Computed values

r²SCAN+rVV10 predicts that a surface In atom (bonded to 5 O, and to F of the adsorbate; 1.0 Å below the adsorbate-free surface's top heavy atom; one of 2 alike) beside intact adsorbed MoF6 on adsorbate-free In2O3(111) in the bixbyite structure (θ = 0.56 nm⁻²) (remark: partly dissociated, with a bond stretched by over 18%; at best metastable, as a reacted form is lower; a bond of the surface opens) has a smallest bond length d(In–O) of 2.10 Å, a length of the longest indium–oxygen bond of 2.41 Å and a d(In–F_ads) of 2.12 Å.